PBEsol ΔSCF on r2SCAN geometries predicts that the F-B pair (F_i–B_Si) in 4H-silicon carbide (No. 186) (4H polytype, charge 0, on the Si site with 4 C at 1.89 to 1.90 Å, atom: C with 1 F at 1.49 Å and 3 Si at 1.86 to 1.89 Å, 1.5 Å from the defect) (remark: such values missed their lab check) has a C 1s binding energy shift with respect to the corresponding site in the pristine bulk of 1.92 eV and a C 1s XPS chemical shift vs. the mean of all carbon sites in the defect-free crystal of 1.89 eV. r2SCAN ΔSCF gives the Ge-C pair (Ge_Zr–C_O) in monoclinic zirconium oxide (No. 14) (charge +2, on the O site with 3 Zr at 2.05 to 2.16 Å, atom: C with 2 O at 1.28 to 1.29 Å and 1 Ge at 1.94 Å, part of the defect) (remark: such values missed their lab check; less sure, as charge may have moved towards the hole) a C 1s core-level binding energy shift relative to interstitial C in charge state +4 of -3.36 eV and a C 1s XPS shift due to final-state effects (referenced to interstitial carbon in the +4 charge state) of -0.65 eV. r2SCAN ΔSCF on r2SCAN+rVV10 geometries predicts that a C atom (in C6H18N3Zr; bonded to 3 H and N; one of 6 alike) of the adsorbed product of the step Si-H* + Zr(NMe2)4 → Si-Zr(NMe2)3* + HNMe2 on Si(100)-(2×1) with the dangling bond of every dimer atom saturated by one H (surface coverage 0.85 nm⁻²) (remark: not checked against measurements; the product may have lower forms) has a C 1s core-electron binding energy shift (ΔCEBE) from C attached to 3 H and one N in gaseous Zr(N(CH3)2)4 of -0.02 eV, a C 1s core-level shift in the initial-state approximation, referenced to C with 3 H and one N as bonded neighbors in gaseous Zr[N(CH3)2]4 of 0.97 eV and a final-state (screening) part of the C 1s shift (relative to C bonded to 3 H and N in gaseous Zr(NMe2)4) of -0.99 eV. PBEsol ΔSCF on r2SCAN+rVV10 geometries gives a C atom (in C2H6Al; bonded to 3 H and Al) of reacted AlMe3 (split into C2H6Al (on Al and N) and CH3 (on Al)) on pristine AlN(10-10) (surface coverage 1.08 nm⁻²) (remark: not checked against measurements; other products may be lower) a C 1s CLS (reference: C bonded to 3 H and Al in TMAl gas) of -0.80 eV. r2SCAN ΔSCF on r2SCAN+rVV10 geometries predicts that a C atom (in C10H9ClHf; bonded to H, 2 C and Hf, and to W of the surface; one of 2 alike) of reacted HfCp2Cl2 (split into C10H9ClHf (on W), H (on W) and Cl (on W)) on clean W(110) surface (surface coverage 0.88 nm⁻²) (remark: not checked against measurements; other products may be lower) has a core-level C 1s binding-energy shift (relative to C bonded to H, 2 C and Hf in gaseous HfCp2Cl2, after adding the adsorbate-free surface's work function) of -0.86 eV, an initial-state part of the C 1s shift (relative to C bonded to H, 2 C and Hf in gaseous HfCp2Cl2, after adding the adsorbate-free surface's work function) of 1.56 eV and a final-state (screening) part of the C 1s shift (relative to C bonded to H, 2 C and Hf in gaseous HfCp2Cl2, after adding the adsorbate-free surface's work function) of -2.42 eV. r2SCAN ΔSCF on r2SCAN+rVV10 geometries predicts that a C atom (bonded to 2 O and C) of intact adsorbed acetic acid on clean Ir(111) surface (surface coverage 0.98 nm⁻²) (remark: not checked against measurements) has an E_B(C 1s) + Φ(adsorbate-free surface) − E_B(C 1s, C bonded to 2 O and C in AcOH gas) of -1.98 eV, an initial-state part of the C 1s XPS chemical shift relative to carbon with 2 O and one C as bonded neighbors in AcOH vapor (work function of the surface before adsorption added) of 1.91 eV and a final-state part of ΔBE(C 1s) vs. C bonded to 2 O and C in AcOH(g) (work function Φ of the adsorbate-free surface added) of -3.89 eV. RPBE ΔSCF on r2SCAN+rVV10 geometries gives a C atom (in C2H6N; bonded to 3 H and N; one of 2 alike) of reacted SiMe3(NMe2) (split into C3H9Si (on N) and C2H6N (on Ta)) on clean, distorted cubic TaN(100) surface (surface coverage 0.65 nm⁻²) (remark: not checked against measurements; the thin slab distorts; the surface is metastable, as it has a lower form; the slab is probably too thin, so it may be 0.4 eV off; other products may be lower) a C 1s binding energy plus the adsorbate-free surface's work function, minus the 1s binding energy of C bonded to 3 H and one N in gas-phase Me3SiNMe2 of -2.01 eV. r2SCAN ΔSCF on r2SCAN+rVV10 geometries predicts that a C atom (in C6H18HfN3; bonded to 3 H and N; one of 6 alike) of the adsorbed product of the step O-H* + Hf(NMe2)4 → O-Hf(NMe2)3* + HNMe2 on hydroxyl-terminated hexagonal La2O3(0001) with a surface OH density of 10.0 nm⁻² (surface coverage 0.83 nm⁻²) (remark: not checked against measurements; one of several forms of this termination; the surface is metastable, as it has a lower form; the product may have lower forms; a little less sure, as it converged slowly) has a ΔE_B(C 1s) vs. C bonded to 3 H and 1 N in Hf(NMe2)4(g) of -2.05 eV and an electronic relaxation contribution to the carbon 1s core-electron binding energy shift relative to C bound to 3 H and N in gas-phase Hf[N(CH3)2]4 of -0.98 eV. HSE06 ΔSCF on r2SCAN+rVV10 geometries gives a C atom (in C6H17HfN2O; bonded to 3 H and C; one of 2 alike) of the adsorbed product of the step O-Hf(NEtMe)3* + H2O → O-Hf(NEtMe)2(OH)* + HNEtMe (earlier: Hf(NEtMe)4 binds at O-H and loses NEtMe as HNEtMe) on hydroxylated monoclinic HfO2(001) surface (7.6 bridging OH/nm²) (surface coverage 0.95 nm⁻²) (remark: not checked against measurements; the product may have lower forms) a C 1s binding energy shift relative to C bonded to 3 H and one C in gas-phase Hf(NEtMe)4 of -0.56 eV. PBEsol ΔSCF on r2SCAN+rVV10 geometries predicts that a C atom (in C5H13O2Si; bonded to 3 H and C) of reacted Si(nPr)(OMe)3 (split into C5H13O2Si (on Mo) and CH3O (on Mo)) on clean Mo(110) surface (surface coverage 0.65 nm⁻²) (remark: not checked against measurements; other products may be lower) has a core-level C 1s binding-energy shift (relative to C bonded to 3 H and C in gaseous Si(nPr)(OMe)3, after adding the adsorbate-free surface's work function) of -0.89 eV. PBEsol ΔSCF on r2SCAN+rVV10 geometries gives a C atom (in C12H31MoN4; bonded to 3 H and C; C-C 1.54 Å; one of 3 alike) of the adsorbed product of the step O-H* + Mo(NtBu)2(NMe2)2 → O-Mo(NtBu)(NHtBu)(NMe2)2* on α-cristobalite SiO2(101) surface with 4.9 single silanol groups per nm² (surface coverage 0.61 nm⁻²) (remark: not checked against measurements; the product may have lower forms) a core-level C 1s binding-energy shift (relative to C bonded to 3 H and C in gaseous Mo(NtBu)2(NMe2)2) of 0.83 eV. PBEsol ΔSCF on r2SCAN+rVV10 geometries predicts that a C atom (in C3H9Si; bonded to 3 H and Si; one of 3 alike) of the adsorbed product of the step S-H* + SiMe3(NMe2) → S-SiMe3* + HNMe2 on Ge(100)-(2×1) slab with one SH at the same end of every dimer in a row and one H at the opposite end (surface coverage 0.78 nm⁻²) (remark: not checked against measurements; the product may have lower forms) has a binding-energy offset of the C 1s XPS peak from that of C bonded to 3 H and one Si in gas-phase N-(trimethylsilyl)dimethylamine of -0.86 eV. RPBE ΔSCF on r2SCAN+rVV10 geometries gives a C atom (bonded to 2 H, C and Ru; one of 2 alike) of intact adsorbed tricarbonyl(2,3-dimethylbutadiene)ruthenium on clean Ru(0001) surface (surface coverage 0.99 nm⁻²) (remark: not checked against measurements; at best metastable, as a reacted form is lower; a charge-transfer final state, so the main line may lie higher) a core-level C 1s binding-energy shift (relative to C bonded to 2 H, C and Ru in gaseous Ru(dmbd)(CO)3, after adding the adsorbate-free surface's work function) of -1.14 eV. PBEsol ΔSCF on r2SCAN+rVV10 geometries predicts that a C atom (bonded to N and 3 C; C-N 1.49 Å, C-C 1.53 Å) of intact adsorbed SiH2(NHtBu)2 on bare CoSi2(111), ending in a Si-Co-Si trilayer (coverage 0.91 per nm²) (remark: not checked against measurements; at best metastable, as a reacted form is lower; the hole is probably overscreened in this small cell) has a core-level C 1s binding-energy shift (relative to C bonded to N and 3 C in gaseous SiH2(NHtBu)2, after adding the adsorbate-free surface's work function) of 0.04 eV. RPBE ΔSCF on r2SCAN+rVV10 geometries predicts that a C atom (bonded to 3 H and Al; one of 2 alike) of intact adsorbed AlHMe2 on pristine NiAl(110) (surface coverage 1.08 nm⁻²) (remark: not checked against measurements; partly dissociated, with a bond stretched by over 18%) has a core-level C 1s binding-energy shift (relative to C bonded to 3 H and Al in gaseous AlHMe2, after adding the adsorbate-free surface's work function) of -2.01 eV. PBEsol ΔSCF on r2SCAN+rVV10 geometries gives a C atom (in C2H2; bonded to H and C, and to Al of the surface) of reacted C2H2 (turned into C2H3O (with OH from the slab, on Al)) on amorphous Al2O3 with 7.2 OH per nm² (coverage 0.90 per nm²) (remark: not checked against measurements; one small patch, and a learned potential made the glass; the surface is metastable, as it has a lower form; other products may be lower) a C 1s core-level shift (CLS) referenced to the C with H and C as bonded neighbors in isolated gas-phase C2H2 of -3.27 eV. HSE06 ΔSCF gives a C atom (bonded to 1 H at 1.09 Å and 3 C at 1.64 Å; 0.9 Å into the 4H-SiC from the interface at the Si face (0001) of 4H-SiC) in a stack of SiO2 on the {0001} faces of 4H-SiC (structural model 4) (remark: atoms' shifts narrowly missed their lab check; one small model of the interface) a C 1s binding energy shift relative to the average inside the 4H-SiC of 2.77 eV. PBEsol ΔSCF on r2SCAN+rVV10 geometries gives a C atom (in C5HF6O2, which has no bond to the surface; bonded to H and 2 C) of reacted hexafluoroacetylacetone (enol) (split into C5HF6O2 (with no bond to the surface) and H (on N)) on amorphous Si2N2O with 1.7 NH2, 3.4 OH and 3.4 NH per nm² (surface coverage 0.85 nm⁻²) (remark: not checked against measurements; one small patch, and a learned potential made the glass; the surface is metastable, as it has a lower form; other products may be lower) a C 1s BE shift from C bonded to H and 2 C in Hhfac vapor of -2.79 eV. PBEsol ΔSCF on r2SCAN+rVV10 geometries gives a C atom (bonded to H, O and 2 C) of intact adsorbed AlMe2(OiPr) on clean (001)-oriented C54 TiSi2 surface (surface coverage 0.64 nm⁻²) (remark: not checked against measurements; the thin slab distorts; the surface is metastable, as it has a lower form; a bond of the surface opens) a core-level C 1s binding-energy shift (relative to C bonded to H, O and 2 C in gaseous AlMe2(OiPr), after adding the adsorbate-free surface's work function) of -1.19 eV. PBEsol ΔSCF on r2SCAN+rVV10 geometries predicts that a C atom (bonded to 3 H, and to Ni of the surface) of intact adsorbed InMe3 on NiSi(010) (clean surface, Pnma indexing, b = shortest axis) (surface coverage 0.89 nm⁻²) (remark: not checked against measurements; the thin slab distorts; the surface is metastable, as it has a lower form; partly dissociated, with a bond stretched by over 18%; at best metastable, as a reacted form is lower) has a C 1s core-level shift relative to C bonded to 3 H and In in gas-phase InMe3, with the work function of the adsorbate-free surface added of -1.55 eV. PBEsol ΔSCF on r2SCAN+rVV10 geometries predicts that a C atom (in C8H10O2Ru; bonded to 3 H and C; one of 2 alike) of the adsorbed product of the step Ru(dmbd)(CO)3 → Ru(dmbd)(CO)2* + CO* (dmbd = 2,3-dimethylbutadiene) on clean Al(111) surface (surface coverage 0.91 nm⁻²) (remark: not checked against measurements; the product may have lower forms) has a core-level C 1s binding-energy shift (relative to C bonded to 3 H and C in gaseous Ru(dmbd)(CO)3, after adding the adsorbate-free surface's work function) of -1.71 eV. RPBE ΔSCF on r2SCAN+rVV10 geometries gives a C atom (in C5MoO5; bonded to O and Mo, and to 2 Ru of the surface; one of 2 alike) of reacted Mo(CO)6 (split into C5MoO5 (on Al and Ru) and CO (on Al and Ru)) on pristine RuAl(110) (surface coverage 1.00 nm⁻²) (remark: not checked against measurements; other products may be lower) a C 1s core-level shift (work function of the adsorbate-free surface added) with respect to C bound to O and Mo in gaseous molybdenum hexacarbonyl of -3.26 eV. HSE06 ΔSCF on r2SCAN+rVV10 geometries predicts that a C atom (bonded to 3 H and C) of intact adsorbed EtSH on hydroxylated anatase TiO2(001), with 4.7 terminal OH per nm² (coverage 0.78 per nm²) (remark: not checked against measurements; the real surface's full reconstruction is left out) has a ΔE_B(C 1s) relative to C bonded to 3 H and C in C2H5SH(g) of -0.53 eV. HSE06 ΔSCF on r2SCAN+rVV10 geometries predicts that a C atom (in C2H6N; bonded to 3 H and N; one of 2 alike) of the adsorbed product of the step SiMe3(NMe2) → SiMe3* + NMe2* on clean wz-ZnO(10-10) surface (surface coverage 0.75 nm⁻²) (remark: not checked against measurements; the product may have lower forms) has a binding-energy offset of the C 1s XPS peak from that of C bonded to 3 H and one N in gas-phase N-(trimethylsilyl)dimethylamine of -1.13 eV.